Bi3AuPd12 (P4/mmm, no. 123), Pt dopant on a Pd site (site 2 of 5), 1 in 24
functional: PBEsol
density of states N(E) averaged over approximately E_F ± 0.4 eV: 0.543 states/eV per atom

Pt3Ir (Pm-3m, no. 221), neutral Ir vacancy, 32-atom cell
functional: r²SCAN+SOC
density of states N(E) averaged over approximately E_F ± 0.4 eV: 1.349 states/eV per atom

YAu2Al4Si (P4/nmm), neutral Au-on-Si antisite, 32-atom cell
functional: v2-sregTM
density of states N(E) averaged over approximately E_F ± 0.4 eV: 0.261 states/eV per atom

NbTiZrN3 (C2/c, no. 15)
functional: vdW-DF
density of states N(E) averaged over approximately E_F ± 0.4 eV: 0.425 states/eV per atom

NbZrHf2N4 (P-6m2, no. 187), Pb dopant on a Zr site, 1 in 4
functional: PBEsol
density of states N(E) averaged over approximately E_F ± 0.4 eV: 0.352 states/eV per atom

Zr2ScMgC (P4/mmm, no. 123)
functional: BEEF-vdW
density of states N(E) averaged over approximately E_F ± 0.4 eV: 0.722 states/eV per atom

Ni2Ge (P63/mmc, no. 194), Fe dopant on a Ni site (11-fold site), 1 in 24
functional: LDA
density of states N(E) averaged over approximately E_F ± 0.4 eV: 0.564 states/eV per atom
spin polarization around the Fermi energy: -0.94 %
total spin moment per cell: 0.810 μB
largest atomic spin magnetic moment: 0.614 μB

Sn2CoZr6 (P-62m, no. 189), Sc dopant on a Zr site (13-fold site), 1 in 18
functional: r²SCAN+SOC
density of states N(E) averaged over approximately E_F ± 0.4 eV: 0.969 states/eV per atom

Pt5SiBi (P4/mmm, no. 123), neutral antisite Bi on the Pt sublattice (11-fold site), 28-atom cell
functional: r²SCAN+SOC
density of states N(E) averaged over approximately E_F ± 0.4 eV: 0.431 states/eV per atom

Ni7Fe (P-6m2, no. 187)
functional: WC
density of states N(E) averaged over approximately E_F ± 0.4 eV: 1.446 states/eV per atom
spin polarization around the Fermi energy: -58.31 %
largest atomic spin magnetic moment: 2.333 μB

Cr3Si4 (I4/mmm), Al substituting for Si (next to 6 Cr and 4 Si), 1 in 20
functional: r²SCAN+rVV10
density of states N(E) averaged over approximately E_F ± 0.4 eV: 0.341 states/eV per atom

Mn7Zr6 (R-3m, no. 166)
functional: HSE06
density of states N(E) averaged over approximately E_F ± 0.4 eV: 0.654 states/eV per atom